Computed values

According to r²SCAN+rVV10, gadolinium-doped Hf0.5Zr0.5O2, antipolar orthorhombic phase (Pbca), 6.25% of cation sites doped, 1.56% of oxygen sites vacant as compensation (clamped to the polar phase's (001) plane at 0% biaxial strain, in its own lowest orientation, one quasi-random Hf15Zr15Gd2O63 cell) has an effective coordination number of gadolinium of 6.4, an average bond distance of Gd to its bonded neighbors of 2.294 Å, an effective coordination number of hafnium of 6.8, an average bond distance of Hf to its bonded neighbors of 2.136 Å, an effective coordination number of zirconium of 6.7 and an average bond distance of Zr to its bonded neighbors of 2.149 Å.

At the r²SCAN+rVV10 level, charge-compensated Gd-doped tetragonal ZrO2 (P42/nmc) with Gd on 6.25% of cation sites and vacancies on 1.56% of O sites (clamped to the polar phase's (001) plane at -3% biaxial strain, in its own lowest orientation, one quasi-random Zr30Gd2O63 cell) shows an effective coordination number of gadolinium of 7.7, an average bond distance of Gd to its bonded neighbors of 2.323 Å, an effective coordination number of zirconium of 6.7, an average bond distance of Zr to its bonded neighbors of 2.142 Å, an effective coordination number of oxygen of 3.4 and an average bond distance of O to its bonded neighbors of 2.151 Å.

At the r²SCAN+rVV10 level, gadolinium- and silicon-doped Pca2_1 ZrO2 with the two dopants on 12.5% and 6.25% of the cation sites respectively and 3.12% of the O sites vacant for charge compensation (stress-free, one quasi-random Zr26Gd4Si2O62 cell) (remark: the polar phase is strongly distorted) shows an effective coordination number of gadolinium of 6.9, an average bond distance of Gd to its bonded neighbors of 2.322 Å, an effective coordination number of zirconium of 6.3, an average bond distance of Zr to its bonded neighbors of 2.133 Å, an effective coordination number of silicon of 4.3 and an average bond distance of Si to its bonded neighbors of 1.707 Å.